{"formula": "Re at the Σ9 (221)[1-10] symmetric tilt grain boundary in bcc Mo", "case": "substituting for Mo 2.7 Å from the boundary plane, one solute atom per 0.89 nm²", "xc": "DFT-r2SCAN", "remark": "this method missed its lab check", "energy of the segregated solute minus that of the solute on a substitutional site in bulk Mo [eV]": -0.11}